{"compound": "low-density amorphous InGaZnO₄ (4.75 g/cm³)", "system": "O atom (bonded to 1 Ga and 2 Zn; 2.78 Å from the defect) at an O vacancy (charge 0; the missing O was bonded to 1 In and 3 Zn; nearest metals Zn at 1.6 Å, In at 1.6 Å, Zn at 2.3 Å, Zn at 3.0 Å and Zn at 3.1 Å)", "method": "LAK on r2SCAN geometries", "remark": "such values missed their lab check; a learned potential made the glass; includes a lasting rearrangement of the glass", "nuclear quadrupole coupling constant C_Q of ¹⁷O [MHz]": 5.20}